formula & space group & system & theory & remark & result \\
\hline
Bi5SbTe9 & Cm & 2D sheet, 2-layer-thick film & r2SCAN+D4 & doubtful & electron affinity 4.34 eV \\
chromium germanide (Cr3Ge2) & P-6m2 & Si-on-Ge substitution (3-fold site), substitution level 1/12 & DFT-r2SCAN & - & substitution energy -0.46 eV \\
Sn2Si3C4Ge & Cm & neutral Sn-on-Si antisite (next to 3 C), 30-site supercell, all Δμ = 0 relative to the elemental phases & TPSS & doubtful: it includes the strain energy of another functional's geometry & defect formation energy 0.36 eV \\
Al5InP4As2 & Cm & - & PET-MAD-S 1.6+D3(BJ) (machine-learned potential) & - & shear modulus (Hill average) 41.72 GPa; Young's modulus (Hill average) 105.8 GPa; highest zone-centre vibration of the computed cell 449.1 cm⁻¹; energy of mixing from In3P2As and Al3P2As in the Cm structure 13.86 meV/atom; Poisson's ratio (Hill average) 0.268; Vickers hardness (empirical estimate) 6.300 GPa \\
SnSiC2 & P6_3mc & neutral Si self-interstitial, supercell size: 32 atoms & PBE+rVV10L & - & computed gap between filled and empty levels 0.000 eV \\
indium gallium aluminum arsenide (InGa2AlAs4) & P1 & - & DFT (LDA) & - & lattice constant a 4.045 Å; lattice constant b 7.008 Å; lattice constant c 7.023 Å \\
LiGaGe & P63mc & (11-20) surface, 6.3 Å film & DFT (LDA) & - & work function 4.48 eV \\
indium aluminum nitride (In2AlN3) & Cmc2_1 & (100) surface plane, film thickness 10.3 Å & DFT (LDA) & doubtful: it includes the strain energy of another functional's geometry & surface energy 1.78 J/m2 \\